Calculated properties

With HSE06 hybrid DFT, we obtain for NpAu$_2$Si$_2$ [I4/mmm] a total magnetic moment per atom of 0.80 Bohr magnetons per atom.

Calculations on FeCo$_4$Sb$_4$ [I4/m] with GGA-PBEsol yield a total magnetic moment per atom of 0.37 Bohr magnetons per atom.

Calculations on RuCo2Ni3Al6 [Pmm2] with r2SCAN meta-GGA yield a total magnetic moment per atom of 0.11 Bohr magnetons per atom.

With HSE06 hybrid DFT, we obtain for K$_2$RuBr$_6$ [C2/m] a total magnetic moment per atom of 0.22 Bohr magnetons per atom.

With HSE06 hybrid DFT, we obtain for the (100) surface of Cs2RhF4Cl2 [I4/mmm] (13.8 Å film) a total magnetic moment per atom of 0.11 Bohr magnetons per atom.

With GGA-PBEsol, we obtain for the (110) surface of Ru4FeAl5 [P4/mmm] (8.4 Å film) a total magnetic moment per atom of 0.22 Bohr magnetons per atom.

With r2SCAN meta-GGA, we obtain for a (100)-cut slab of Rh$_3$Sn$_4$ (around 12 angstroms thick, outermost rhodium swapped out for cobalt) a total magnetic moment per atom of 0.31 Bohr magnetons per atom.

With GGA-PBEsol, we obtain for the (0001) surface of Fe$_2$Co$_3$ [R$\bar{3}$m] (film thickness 4.0 Å) a total magnetic moment per atom of 2.19 Bohr magnetons per atom.

Calculations on the (001) surface of FePtNi [C2] (film thickness 10.6 Å) with r2SCAN meta-GGA yield a total magnetic moment per atom of 1.43 Bohr magnetons per atom.

Calculations on the (100) surface of V$_2$Pd [P4/nmm] (film thickness 5.9 Å) with r2SCAN+D3(BJ) (remark: doubtful) yield a total magnetic moment per atom of 0.67 Bohr magnetons per atom.

Calculations on a (10-10) film of Fe2Ge (about 11 Å thick) with HSE12s yield a total magnetic moment per atom of 1.96 Bohr magnetons per atom.

With r2SCAN meta-GGA, we obtain for the (001) surface of MnCo$_5$Ga$_6$ [Immm] (film thickness 18.0 Å) a total magnetic moment per atom of 0.62 Bohr magnetons per atom.

With r2SCAN meta-GGA, we obtain for the (0001) surface of Co [R$\bar{3}$m] (film thickness 14.7 Å) a total magnetic moment per atom of 1.85 Bohr magnetons per atom.

Calculations on CrPS$_4$ [C2/m] with rev-vdW-DF2 yield a total magnetic moment per atom of 0.50 Bohr magnetons per atom.

Calculations on the (100) surface of Mg$_4$MnSTe$_4$ [I$\bar{4}$] (film thickness 9.8 Å) with HSE06 hybrid DFT yield a total magnetic moment per atom of 0.50 Bohr magnetons per atom.

Calculations on Cs2UBr6 [#225] with TPSSh yield a total magnetic moment per atom of 0.22 Bohr magnetons per atom.

Calculations on the (100) surface of YFeB [P4/nmm] (7.0 Å film) with HSE06 hybrid DFT yield a total magnetic moment per atom of 0.76 Bohr magnetons per atom.

Calculations on the (100) surface of BiMnSe$_3$ [P2$_1$/m] (film thickness 12.0 Å) with mBEEF yield a total magnetic moment per atom of 0.80 Bohr magnetons per atom.

With DFT-LDA, we obtain for Nb$_4$CrFeB$_4$ [P4/m] a total magnetic moment per atom of 0.15 Bohr magnetons per atom.

Calculations on the (10$\bar{1}$1) surface of HfFe$_6$Sn$_6$ [P6/mmm] (film thickness 12.2 Å) with GGA-PBEsol (remark: not the ground state) yield a total magnetic moment per atom of 0.99 Bohr magnetons per atom.

Calculations on the (100) surface of MnB [Cmcm] (film thickness 5.8 Å) with HSE06 hybrid DFT yield a total magnetic moment per atom of 1.67 Bohr magnetons per atom.

Calculations on the (11$\bar{2}$0) surface of NdTlSe$_2$ [R$\bar{3}$m] (film thickness 4.2 Å) with MS0 (remark: not the ground state) yield a total magnetic moment per atom of 0.75 Bohr magnetons per atom.

With HSE06+D3(BJ), we obtain for Rb$_2$NbVO$_2$I$_8$ [P$\bar{1}$] a total magnetic moment per atom of 0.06 Bohr magnetons per atom.

Calculations on Ti2Cu3Si [P63/mmc] with HSE06 hybrid DFT yield a total magnetic moment per atom of 0.49 Bohr magnetons per atom.

Calculations on Ca$_2$CoNiO$_2$ [I$\bar{4}$2m] with HSE06 hybrid DFT yield a total magnetic moment per atom of 0.17 Bohr magnetons per atom.

Calculations on a (001)-cut slab of CoRh$_2$Te$_4$ (with a thickness of about 12 Å, orientation given in the ordered crystal's own axes) with HSE06 hybrid DFT yield a total magnetic moment per atom of 0.21 Bohr magnetons per atom.

Calculations on Co$_3$PdFe [Cmcm] with DFT-LDA yield a total magnetic moment per atom of 1.52 Bohr magnetons per atom.

With GGA-PBEsol, we obtain for HfVSe$_3$Te [Cm] a total magnetic moment per atom of 0.21 Bohr magnetons per atom.

Calculations on RhNi4Cu4 [I4/mmm] with r2SCAN meta-GGA yield a total magnetic moment per atom of 0.25 Bohr magnetons per atom.

Calculations on the (11-20) surface of KVSe2 [P63/mmc] (3.5 Å film) with r2SCAN meta-GGA yield a total magnetic moment per atom of 0.50 Bohr magnetons per atom.

Calculations on the (100) surface of InMnF$_3$ [C2/m] (film thickness 10.8 Å) with HISS (remark: not the ground state) yield a total magnetic moment per atom of 1.00 Bohr magnetons per atom.

Calculations on Nb8Mn3Fe5 [Pm-3m] with GGA-PBEsol yield a total magnetic moment per atom of 0.28 Bohr magnetons per atom.